Within r2SCAN0, InGa2Al3As4BiSb (space group Cm) is found to have a ΔH_mix relative to InGa2Al3As4Sb2 (Cm) and InGa2Al3As4Bi2 (Cm) of 0.921 meV per atom.